Calculated properties

| formula | symmetry | case | theory | remark | average volume per atom [Å³/atom] |
|---|---|---|---|---|---|
| trigonal ordered In₀.₂₅Ga₀.₇₅Sb₀.₅As₀.₅ | No. 156 | - | SCAN+rVV10 | - | 26.8 |
| Ca2Mg2AgAu3Zn2 | C2 | - | PBEsol | - | 20.4 |
| Mg6FeS6O2 | I4/mmm | - | PET-OMat-S (machine-learned potential) | - | 16.9 |
| KLiSn4Cl10 | I422 | at 1.5 GPa | PBEsol | - | 23.6 |
| MoCoIrGe | F-43m | - | rSCAN | - | 13.3 |
| tetragonal Cd2 Si1 Te4 | No. 121 | - | mBEEF | - | 35.8 |
| wolframite-type ScTaO₄ | - | - | PET-OMat-S (machine-learned potential) | - | 12.0 |
| rhombohedral Lu₆MoO₁₂ | - | - | PBEsol | - | 12.6 |
| Y2WMoGe2C | Cm | +3% uniaxial strain along [001] | PBEsol | - | 17.9 |
| monoclinic ordered GaTe₀.₆₂₅Se₀.₃₇₅ | No. 6 | Pm ordering, 53% unlike pairs | HSE06+D3 | - | 28.6 |
| tetragonal B2 Ga3 Sb5 | No. 119 | - | PBEsol | - | 23.9 |
| rhombohedral Al2 C1 Ga1 | No. 166 | - | PBEsol | - | 14.6 |
| Sc4PdNi3 | R-3m | - | SOGGA | - | 15.8 |
| tetragonal Al2 Co1 Ni1 | No. 123 | - | PBEsol | - | 11.5 |
| UWB4 | Cmmm | +2% biaxial strain in the (001) plane | HSE06 | doubtful | 10.8 |
| Zn2Pb3SnS6 | P3m1 | - | PBEsol | - | 21.9 |